- ordered In0.5Ga0.5S, 2D form, in the unit cell of InGaSe2: PBE me* 0.21 m_e
- ZrW2MoN4 (P3m1), +2% axial strain in the [11-20] direction: PBEsol density of electronic states g(E) within roughly 0.2 eV on either side of the Fermi level 0.373 states/eV per atom, strain energy Es 5.906 meV per atom, σ (uniaxial, tension positive) 8.923 GPa
- Pt2AgCu (Fm-3m): PET-OMat-S (machine-learned potential) mean atomic volume 15.3 A^3/atom
- ordered W0.5Mo0.5 (Ama2), (010)-plane biaxial strain: +1.6%: PBEsol density of electronic states g(E) within roughly 0.2 eV on either side of the Fermi level 0.432 states/eV per atom, strain energy Es 11.50 meV per atom, half-trace of the in-plane stress tensor (compression negative) 7.328 GPa
- RuCo (Pm), (001)-plane biaxial strain: +1.5%: PBEsol net spin moment 0.45 μB per atom
- ordered Sn0.375Si0.125Ge0.5 (P3m1), (11-20)-plane biaxial strain: -3.6%: PBEsol strain energy Es 25.78 meV per atom, half-trace of the in-plane stress tensor (compression negative) -3.978 GPa
- Ga7Te10 (R32), under 4 GPa: LDA me* 0.34 m_e
- Ni3O4 (Fd-3m), (001)-plane biaxial strain: +1%: PBEsol density of electronic states g(E) within roughly 0.4 eV on either side of the Fermi level 0.637 states/eV per atom, strain energy Es 1.345 meV per atom, half-trace of the in-plane stress tensor (compression negative) 2.223 GPa
- ZnScAlO4 (Imma): PBEsol ΔEf -2.79 eV per atom
- InAuPdSb (F-43m): PBE mean atomic volume 21.1 A^3/atom
- yttrium tantalate (P-4m2): HSEsol theoretical energy band gap 3.87 eV; vs experiment: YTaO4 (phase not stated): optical gap = 5.1 eV (undoped, absorption and luminescence spectra)
- Ga7PAs6 (R3): PBEsol me* 0.04 m_e